Compound; System; Method; Remark; Result
a-Ga-Zn-O (cation ratio Ga:Zn = 1:5); "Zn atom (bonded to 4 O; to 5 O without the defect; 2.54 Å from the defect) at an O vacancy (charge +2; the missing O was bonded to 4 Zn; nearest metals Zn at 2.1 Å, Zn at 2.4 Å, Zn at 2.5 Å, Zn at 2.5 Å and Zn at 3.0 Å)"; HSE06 on r2SCAN geometries; "such values missed their lab check; a learned potential made the glass"; ⁶⁷Zn C_Q -8.0 MHz
amorphous oxide with a metal composition of In:Ga:Zn = 2:1:3; Zn atom (bonded to 4 O at 2.03 to 2.14 Å), defect-free, melt-quenched sample 4; r2SCAN meta-GGA; "such values missed their lab check; a learned potential made the glass"; "⁶⁷Zn C_Q 22.6 MHz; quadrupolar asymmetry parameter η_Q 0.26"
amorphous oxide with a metal composition of In:Ga:Zn = 1:2:1; Zn atom (bonded to 4 O at 1.90 to 2.03 Å), defect-free, melt-quenched sample 8; r2SCAN meta-GGA; "such values missed their lab check; a learned potential made the glass"; "⁶⁷Zn C_Q 29.4 MHz; quadrupolar asymmetry parameter η_Q 0.41"
amorphous Ga-Zn oxide (Ga:Zn = 1:1); "Zn atom (neighbours O at 1.92, 2.00 and 2.06 Å; H at 1.59 Å; nearest metal Ga at 2.83 Å; 1.59 Å from the defect) at an O vacancy holding two H (charge 0; as two H on metals; the missing O was bonded to 2 Ga and 1 Zn; nearest metals Ga at 1.8 Å, Ga at 1.9 Å, Zn at 2.4 Å, Zn at 2.6 Å and Ga at 3.4 Å)"; HSE06 on r2SCAN geometries; "such values missed their lab check; a learned potential made the glass; includes a lasting rearrangement of the glass"; "⁶⁷Zn C_Q 22.6 MHz; quadrupolar asymmetry parameter η_Q 0.17"
amorphous In-Zn oxide (In:Zn = 1:5); Zn atom (bonded to 4 O at 1.94 to 2.00 Å) (the higher in coupling of 2 such), defect-free, quenched sample 3; r2SCAN meta-GGA; "such values missed their lab check; a learned potential made the glass"; "⁶⁷Zn C_Q 17.4 MHz; quadrupolar asymmetry parameter η_Q 0.54"
amorphous oxide with a metal composition of In:Ga:Zn = 3:1:1; "Zn atom (bonded to 3 O and 1 H; to 4 O without the defect; 1.81 Å from the defect) at an O vacancy holding one H (charge -1; as H on metal; the missing O was bonded to 2 In and 2 Zn; nearest metals Zn at 1.8 Å, Zn at 1.9 Å, In at 2.1 Å, In at 2.6 Å and Zn at 3.7 Å)"; LAK on r2SCAN geometries; "such values missed their lab check; a learned potential made the glass; it may ionize in a larger cell; metals trap two of the electrons, and in HSE06 such forms are almost never as stable as charge +1"; ⁶⁷Zn C_Q 28.6 MHz
amorphous Ga-Zn oxide (Ga:Zn = 2:1); Zn atom (bonded to 4 O at 1.93 to 1.98 Å), defect-free, quenched sample 6; HSE06 on r2SCAN geometries; "such values missed their lab check; a learned potential made the glass"; ⁶⁷Zn C_Q -16.3 MHz
a-In-Zn-O (cation ratio In:Zn = 1:1); "Zn atom (bonded to 4 O; 3.46 Å from the defect) at interstitial H (charge -1; as H on metal; nearest metals Zn at 1.7 Å, Zn at 1.7 Å, Zn at 2.1 Å, In at 3.4 Å and Zn at 3.5 Å)"; r2SCAN meta-GGA; "such values missed their lab check; a learned potential made the glass; usually not the lowest form at this charge; includes a lasting rearrangement of the glass"; "⁶⁷Zn C_Q 26.4 MHz; quadrupolar asymmetry parameter η_Q 0.29"
amorphous oxide with a metal composition of In:Ga:Zn = 1:3:6; "Zn atom (bonded to 4 O; to 5 O without the defect; 3.43 Å from the defect) at an O vacancy (charge +2; the missing O was bonded to 1 Ga and 3 Zn; nearest metals Zn at 2.2 Å, Ga at 2.3 Å, Zn at 2.5 Å, Zn at 2.6 Å and Ga at 3.1 Å)"; HSE06 on r2SCAN geometries; "such values missed their lab check; a learned potential made the glass; includes a lasting rearrangement of the glass"; ⁶⁷Zn C_Q 21.3 MHz
a-In-Zn-O (cation ratio In:Zn = 1:2); "Zn atom (bonded to 4 O; 3.34 Å from the defect) at an O vacancy (charge +2; the missing O was bonded to 2 In and 2 Zn; nearest metals Zn at 2.2 Å, In at 2.5 Å, Zn at 2.6 Å, In at 2.6 Å and Zn at 3.3 Å)"; LAK on r2SCAN geometries; "such values missed their lab check; a learned potential made the glass"; ⁶⁷Zn C_Q 23.3 MHz
InGaZnO4 in the amorphous phase; "Zn atom (bonded to 5 O; 3.68 Å from the defect) at an O vacancy with one H 2.4 Å away (charge -1; as H on metal; the missing O was bonded to 3 In and 1 Ga; the metals nearest to the vacant site are Ga at 1.4 Å, In at 1.9 Å, In at 2.1 Å, In at 2.5 Å and Ga at 3.4 Å)"; LAK on r2SCAN geometries; "such values missed their lab check; a learned potential made the glass; it may ionize in a larger cell; metals trap two of the electrons, and in HSE06 such forms are almost never as stable as charge +1"; ⁶⁷Zn C_Q 29.0 MHz
amorphous oxide with a metal composition of In:Ga:Zn = 5:1:6; Zn atom (bonded to 4 O at 1.94 to 1.99 Å) (the lower in coupling of 2 such), defect-free, melt-quenched sample 7; HSE06 on r2SCAN geometries; "such values missed their lab check; a learned potential made the glass"; ⁶⁷Zn C_Q 13.4 MHz